Computed values

hydroxyl-covered monoclinic HfO₂(-111) with OH densities of 2.3 nm⁻² (terminal) and 2.3 nm⁻² (bridging), Si atom (in Cl3Si; bonded to 3 Cl, and to 2 O of the surface) of the adsorbed product of the step O-H* + SiCl4 → O-SiCl3* + HCl, surface coverage 0.76 nm⁻² / r2SCAN ΔSCF on r2SCAN+rVV10 geometries (remark: not checked against measurements; the product may have lower forms) / ΔBE(Si 2p3/2) vs. gas-phase SiCl₄ (reference Si bonded to 4 Cl) -2.51 eV / initial-state component of the Si 2p3/2 binding energy shift with respect to Si coordinated by 4 Cl atoms in gaseous SiCl₄ -1.25 eV / screening term in ΔEB(Si 2p3/2) relative to Si bound to 4 Cl in SiCl₄(g) -1.26 eV